DFT results

* m-HfO2, defect pair of a H interstitial defect and Ca replacing Hf, charge 0, spin 1/2, about C1 symmetry, nucleus: O with 3 Hf at 2.10 to 2.15 Å and 1 O at 2.31 Å, 2.31 Å from the atom with the most spin: HSE06 hybrid DFT (remark: this charge is never the stable one) p contribution to the site's PAW-sphere spin magnetisation 0.281 electrons